Simulation summary

vdW-DF3-opt1 predicts that GaAl3N3As in R3m has a density of electronic states g(E) within roughly 0.2 eV on either side of the Fermi level of 0.167 states/eV per atom.

WC predicts that Au2 Ca2 P1 Sb1 in P3m1, no. 156 (4 GPa) (remark: without LO-TO splitting) has an ω_max(Γ) of 254 cm^-1.